DFT results

r2SCAN molecular dynamics run on F/Si(100)-(2×1) (two F per dimer, one on each atom), one impact of a neutral 50 eV Ar atom, incident at 75° from the normal, on a line that passes 1.24 Å from F 1.5 Å above the top and 0.74 Å from F 1.5 Å above the top, slab at 0 K, depths below the host's highest atom, negative above it (remark: one trajectory, not a mean) finished: distance from the projectile to its nearest atom (at 0.8 fs) = 3.24 Å, distance from the projectile to its nearest atom (at 5 fs) = 2.82 Å, distance from the projectile to its nearest atom (at 9.2 fs) = 2.50 Å, distance from the projectile to its nearest atom (at 13.4 fs) = 2.33 Å, distance from the projectile to its nearest atom (at 17.6 fs) = 2.35 Å, distance from the projectile to its nearest atom (at 21.8 fs) = 2.56 Å
r2SCAN molecular dynamics run on hydroxylated monoclinic HfO₂(1̄11) with 2.3 terminal OH and 2.3 bridging OH per nm², after 3.1 exchanges per nm² of OH for Cl, one impact of a neutral 25 eV Ar atom, incident along the normal, on a line that passes 0.33 Å from Hf 1.4 Å below the top and 1.66 Å from O 0.9 Å below the top, slab at 0 K, depths below the host's highest atom, negative above it (remark: one trajectory, not a mean) finished: distance from the projectile to its nearest atom (at 1.2 fs) = 3.75 Å, distance from the projectile to its nearest atom (at 7.1 fs) = 3.40 Å, distance from the projectile to its nearest atom (at 13 fs) = 3.10 Å, distance from the projectile to its nearest atom (at 18.9 fs) = 2.46 Å, distance from the projectile to its nearest atom (at 24.9 fs) = 1.86 Å, distance from the projectile to its nearest atom (at 30.1 fs) = 1.58 Å